In4AlPSb4 in R3m / PBEsol+D3(BJ) / DOS within ~0.2 eV of EF: 0.042 states/eV per atom
Ti6PdIn in Pm-3 / vdW-DF (remark: doubtful: the average over energy may be far from the value at the Fermi level itself, and can even change the other way) / DOS within ~0.2 eV of EF: 1.328 states/eV per atom
ScMnNiPt in F-43m, on the lattice of ScMnRhPt / r²SCAN+SOC / DOS within ~0.2 eV of EF: 0.641 states/eV per atom / maximum site-projected spin moment: 4.117 μ_B / magnitude of the largest atomic orbital magnetic moment: 0.048 μ_B
In3N2As in I-4m2 / PBEsol / DOS within ~0.2 eV of EF: 0.180 states/eV per atom / polarization-averaged intraband plasma energy: 1.740 eV / basal-plane Drude plasma energy ħω_p: 1.952 eV / directionally averaged resistivity–mean free path product: 59.15 10⁻¹⁶ Ω m² / resistivity–mean free path product in the basal plane: 44.38 10⁻¹⁶ Ω m² / ρ0 × λ (∥ c): 176.9 10⁻¹⁶ Ω m²
SrHg2Sn2 in I4/mmm / LAK / DOS within ~0.2 eV of EF: 0.248 states/eV per atom
Hf3Te in Pm-3m / HSE06 / DOS within ~0.2 eV of EF: 0.737 states/eV per atom / average Fermi velocity: 4.104 10⁵ m/s
LaY2In3 in P4/mmm / WC / DOS within ~0.2 eV of EF: 0.544 states/eV per atom
V2Al in I4/mmm / OFR2 / DOS within ~0.2 eV of EF: 0.878 states/eV per atom / average Fermi velocity: 2.848 10⁵ m/s
TiPdAu in I4mm / rev-vdW-DF2 / DOS within ~0.2 eV of EF: 0.531 states/eV per atom / average Fermi velocity: 3.590 10⁵ m/s
Au2InSnSb2 in R3m / optB88-vdW / DOS within ~0.2 eV of EF: 0.459 states/eV per atom
Ti3In in Pm-3n / PBEsol+SOC / DOS within ~0.2 eV of EF: 1.339 states/eV per atom
Cd5SSe3Te in I4mm / PBEsol / DOS within ~0.2 eV of EF: 0.210 states/eV per atom